Simulation summary

Task: estimate the r2SCAN on HSE06 geometries result for the copper interstitial in monoclinic HfO2 (charge 0, spin 1/2, about C1 symmetry, nucleus: Hf with 7 O at 2.04 to 2.29 Å, 4.29 Å from the atom with the most spin) (remark: hardly checked against measurements for such a metal; this charge is never the stable one; the orbital term is left out, and may be large; the isotropic part lacks core polarization).
Answer: ¹⁷⁷Hf Fermi contact hyperfine interaction 41.5 MHz and ¹⁷⁷Hf anisotropic hyperfine parameter b (A∥ = a + 2b) 1.09 MHz